DFT-PBEsol gives ZrNbGaC (No. 187) (P-6m2 order with 0% unlike pairs) an E$_{f}$ of -0.7 eV per atom.